Simulation summary

- BaFe2O4 (Fmmm): DFT (r2SCAN) density ρ 4.53 g/cm³, cohesive energy 5.28 eV/atom; vs observed: BaFe2O4 (hexagonal, P63/mmc): density = 4.78 g/cm³ (298 K, X-ray)
- orthorhombic Ti<sub>2</sub>Pd<sub>3</sub> (Cmcm, #63): DFT (PBE) density ρ 8.76 g/cm³, energy above the convex hull of competing phases -2 meV per atom, cohesive energy 4.94 eV/atom, D(E<sub>F</sub>) 0.79 per eV per atom
- orthorhombic BaSr<sub>3</sub>Fe<sub>4</sub>O<sub>11</sub> (Cmmm, #65): r²SCAN+U density ρ 5.61 g/cm³, energy above the convex hull of competing phases 5 meV per atom
- hexagonal NaCoPt<sub>2</sub>O<sub>6</sub> (P6<sub>3</sub>/mcm, #193): DFT (r2SCAN) density ρ 7.11 g/cm³, energy above the convex hull of competing phases 2 meV per atom, cohesive energy 4.45 eV/atom
- monoclinic Cs<sub>2</sub>Hg<sub>2</sub>I<sub>5</sub>Br (C2, #5): DFT (r2SCAN) density ρ 4.87 g/cm³, energy above the convex hull of competing phases 4 meV per atom, cohesive energy 1.99 eV/atom
- K4PtO4 (C2/m): DFT (r2SCAN) density ρ 4.10 g/cm³, energy above the convex hull of competing phases -43 meV per atom, cohesive energy 3.55 eV/atom
- monoclinic Li<sub>3</sub>Cu<sub>2</sub>SbO<sub>6</sub> (C2/m, #12): DFT (r2SCAN) density ρ 5.22 g/cm³, energy above the convex hull of competing phases 34 meV per atom, cohesive energy 4.24 eV/atom
- monoclinic Na<sub>4</sub>P<sub>2</sub>O<sub>7</sub> (Cm, #8): DFT (r2SCAN) density ρ 2.61 g/cm³, energy above the convex hull of competing phases 71 meV per atom, cohesive energy 4.73 eV/atom; vs observed: Na4P2O7 (P212121): density = 2.53 g/cm³ (298 K)
- LiMn2O4 (Imma): r²SCAN+rVV10 density ρ 4.36 g/cm³, energy above the convex hull of competing phases -3 meV per atom, cohesive energy 5.04 eV/atom; vs observed: LiMn2O4 (Fd-3m): density = 4.32 g/cm³
- orthorhombic Y<sub>3</sub>Au<sub>7</sub>In<sub>2</sub> (Immm, #71): DFT (r2SCAN) density ρ 12.56 g/cm³, cohesive energy 4.17 eV/atom, D(E<sub>F</sub>) 0.45 per eV per atom
- triclinic Fe<sub>2</sub>(SO<sub>4</sub>)<sub>2</sub>F<sub>3</sub> (P-1, #2): r²SCAN+U density ρ 2.76 g/cm³
- hexagonal YMgAl (P-62m, #189): DFT (r2SCAN) density ρ 3.27 g/cm³, energy above the convex hull of competing phases -18 meV per atom, cohesive energy 3.51 eV/atom, D(E<sub>F</sub>) 0.16 per eV per atom
- H4P2O7 (P1): r²SCAN+rVV10 density ρ 1.93 g/cm³, cohesive energy 4.52 eV/atom
- trigonal Zr<sub>15</sub>O<sub>2</sub> (P-31m, #162): DFT (r2SCAN) density ρ 6.54 g/cm³, energy above the convex hull of competing phases 64 meV per atom, cohesive energy 6.01 eV/atom, D(E<sub>F</sub>) 0.97 per eV per atom
- CdGeSeBr2 (Cmc21): r²SCAN+rVV10 density ρ 5.13 g/cm³, cohesive energy 2.87 eV/atom
- orthorhombic Fe<sub>2</sub>VO<sub>5</sub> (Cmc2<sub>1</sub>, #36): r²SCAN+U density ρ 4.48 g/cm³, energy above the convex hull of competing phases 44 meV per atom